Hf2MoIn [Fm-3m, No. 225]
functional: r2SCAN
formation enthalpy: -0.15 eV per atom